DFT results

At the r2SCAN+rVV10//rev-vdW-DF2 level, the reaction Ti(CH3)2Cp2* → Ti(cyclo[CCHCHCHCH])(CH3)2(Cp)* + H* on Si-terminated C54-TiSi2(111) precovered with 17.6 Ti per nm² (1.82 nm² cell) (remark: the same calculation in rev-vdW-DF2 missed its lab check on clean surfaces' barriers; may include the slab's own magnetism; the program warned about an electronic state; the barrier may be too low, as DFT didn't follow the whole path) shows an energy of the transition state relative to the gas-phase reactant of -3.01 eV.
According to rev-vdW-DF2, PF5 adsorbed on bare Cu(111) (coverage 1.14 per nm², intact) (remark: the same calculation in r2SCAN+rVV10 missed its lab check) has an adsorption energy (negative if bound) of -0.18 eV.
According to HSE06 on r2SCAN geometries, an O atom (bonded to 1 In, 1 Ga and 1 Zn at 1.85 to 2.13 Å) in amorphous In-Ga-Zn-O (In:Ga:Zn = 2:2:1) (quenched, defect-free, sample ID 1) (remark: such values missed their lab check; a learned potential made the glass) has a quadrupole coupling C_Q of ¹⁷O of 5.20 MHz.
At the B2GP-PLYP-D3(BJ)//ωB97X-D3(BJ) level, gaseous ZnEt2(OH2) (name: aquadiethylzinc) (remark: not checked against measurements; the ion is at best metastable; a dipole-bound anion wouldn't show in this basis) shows an adiabatic electron affinity (the anion is in loosely held pieces) of -0.36 eV.